{"compound": "transition state of the gas-phase reaction HfCp2Cl2 + SiH3OH → Hf(OSiH3)CpCl2 + CpH", "system": "singlet path; second reactant: a molecular model of a lone silanol, in its smallest model; surface modeled: silica", "method": "ωB97X-D3(BJ)", "modulus of the imaginary frequency ω‡ [cm⁻¹]": 1186, "Hirshfeld partial charge summed over the first reactant's atoms [e]": 0.09}
{"compound": "hcp Ru", "space_group": "P63/mmc", "system": "diffusion of the Ti(Ru)-V(Ru) complex, path: the lowest for long-range travel", "method": "DFT-PBEsol", "remark": "a rival form or path lies close; this method missed its lab check", "migration volume (positive if pressure raises the barrier) [Å³]": 1.8, "rate of change of the diffusion barrier with equibiaxial tensile strain in the (001) plane [meV/%]": -81, "smallest signed change in migration barrier per unit tensile strain over all orientations, uniaxial stress along [100] [meV/%]": -68, "highest change in migration barrier per unit tensile strain over all orientations, uniaxial stress along [100] [meV/%]": 27}